sapphire (aluminium oxide), Sb on the Al site (Sb(Al)) | DD-RSH-CAM | most positive thermodynamically stable charge state 2 e | q_min (lowest stable charge state) -4 e
corundum-type gallia, interstitial As atom (As(i)) | r²SCAN with HSE06 band edges (remark: a lower state may be missing; the guest may have taken a host atom's site) | most positive thermodynamically stable charge state 5 e
boron nitride (F-43m, No. 216), interstitial Co atom (Co(i)) | DD-RSH-CAM (remark: a lower state may be missing; a charge may not be stable; this method missed its lab check) | most positive thermodynamically stable charge state 3 e
cubic yttrium(III) oxide, interstitial Pt atom (Pt(i)) | DD-RSH-CAM (remark: a further charge may be stable; a lower state may be missing; this method missed its lab check) | most positive thermodynamically stable charge state 4 e
Zn2SnO4 (P4122), In on Zn's site, on the 4a site with 6 O neighbours at a mean 2.13 Å | DD-RSH-CAM (remark: a further charge may be stable; this method missed its lab check) | most positive thermodynamically stable charge state 1 e | q_min (lowest stable charge state) 0.00 e
B-niobia (C2/c, No. 15), Ga on the Nb site (Ga(Nb)) | r²SCAN with HSE06 band edges (remark: a further charge may be stable) | most positive thermodynamically stable charge state 0.00 e | q_min (lowest stable charge state) -2 e
zirconium oxide (P42/nmc, No. 137), Na on the Zr site (Na(Zr)) | DD-RSH-CAM | most positive thermodynamically stable charge state 3 e | q_min (lowest stable charge state) -3 e
α-gallium(III) nitride, Sb on the Ga site (Sb(Ga)) | HSE06 (remark: a further charge may be stable) | most positive thermodynamically stable charge state 2 e | q_min (lowest stable charge state) 0.00 e
ferroelectric LiTaO3 (R3c), Gd on Li's site | r²SCAN with HSE06 band edges (remark: a further charge may be stable) | most positive thermodynamically stable charge state 2 e | q_min (lowest stable charge state) 1 e
Cu2O (Pn-3m), P on O's site | HSE06 (remark: a further charge may be stable; not checked against measurements) | most positive thermodynamically stable charge state 0.00 e | q_min (lowest stable charge state) -1 e
zinc-blende boron monophosphide, interstitial Ti atom (Ti(i)) | r²SCAN with HSE06 band edges (remark: a lower state may be missing) | most positive thermodynamically stable charge state 2 e | q_min (lowest stable charge state) -1 e
4H-SiC (P63mc), K on Si's site, on the 2a site with 4 C neighbours at a mean 1.88 Å | HSE06 | most positive thermodynamically stable charge state 1 e | q_min (lowest stable charge state) -3 e
In3AlAs4 (P-43m, No. 215), Zr on the In site (Zr(In)), ordered alloy | HSE06 (remark: this method missed its lab check) | most positive thermodynamically stable charge state 1 e | q_min (lowest stable charge state) 0.00 e
α-germanium, interstitial Co atom (Co(i)) | r²SCAN with HSE06 band edges (remark: a lower state may be missing; this method missed its lab check) | most positive thermodynamically stable charge state 1 e | q_min (lowest stable charge state) 0.00 e
A-lanthanum(III) oxide, interstitial Pt atom (Pt(i)) | HSE06 (remark: a further charge may be stable; a lower state may be missing; this method missed its lab check) | most positive thermodynamically stable charge state 4 e | q_min (lowest stable charge state) 0.00 e
α-quartz silicon dioxide (P3221, No. 154), Ir on the Si site (Ir(Si)) | HSE06 (remark: a charge may not be stable; a further charge may be stable; the carriers may be the host's own) | most positive thermodynamically stable charge state 2 e